DFT results

Formula & System & Theory & Remark & Result \\
\hline
S substituting for Si at the coincidence interface of B20 CoSi(001) with Ta-terminated WC-type TaN(0001) & 1 solute per 1.54 nm², 8:21 surface unit cell match, twist angle 0°, TaN strain -0.5% and -1.5% & RPBE & not checked against measurements; an idealized interface, with no sites tried inside the TaN; the interface was relaxed in a higher electronic state & E$_{seg}$ at the most stable segregation site, relative to a substitutional site in bulk CoSi (negative if bound) -1.68 eV \\
S substituting for Si at the coincidence interface of B20 CoSi(001) with Ru(0001) & substituting for Si 0.8 Å from the interface plane, one solute atom per 0.96 nm², matched at 5:15 surface cells, rotated by 11.6°, Ru strained by 2.5% and -1.4% & DFT-r2SCAN & not checked against measurements; an idealized interface, with no sites tried inside the Ru; the host has moments that may be an artifact; the interface was relaxed in a higher electronic state; the solute relaxes over 1 Å off that site & E$_{seg}$ relative to a substitutional site in bulk CoSi (negative if bound) -0.86 eV \\
Al replacing Co at the commensurate interface of B20 CoSi(001) with O-terminated α-quartz SiO$_{2}$(0001) & substituting for Co 0.5 Å from the interface plane, towards the SiO2, one solute atom per 1.54 nm², matched at 8:7 surface cells, rotated by 0°, SiO2 strained by 2.9% and 1.8% & DFT-r2SCAN & not checked against measurements; an idealized interface, with no sites tried inside the SiO2; the partner has distorted; the host has moments that may be an artifact; the interface was relaxed in a higher electronic state; the boundary rebuilt around the solute; the solute relaxes over 1 Å off that site & E$_{seg}$ relative to a substitutional site in bulk CoSi (negative if bound) -2.36 eV \\
C replacing Si at the coincidence heterointerface of CoSi(001) in the B20 structure and the N-terminated (111) face of TiN & solute occupying the most open Si site, one per 1.15 nm², surface cells matched 6:15, rotated by 0°, TiN strained 1.5% and -2.4% & DFT-r2SCAN & not checked against measurements; an idealized interface, with no sites tried inside the TiN; may not be fully relaxed; the host has moments that may be an artifact; the interface was relaxed in a higher electronic state & E$_{seg}$ relative to a substitutional site in bulk CoSi (negative if bound) -1.23 eV \\
Co substituting for Si at the coincidence interface of B20 CoSi(001) with Ti(0001) & one antisite atom per 1.15 nm², matched at 6:15 surface cells, rotated by 0°, Ti strained by 3.4% and -0.5% & DFT-PBEsol & not checked against measurements; an idealized interface, with no sites tried inside the Ti; the partner has distorted; a lower structure may exist; the interface was relaxed in a higher electronic state & E$_{seg}$ at the most stable segregation site, relative to a substitutional site in bulk CoSi (negative if bound) -0.62 eV \\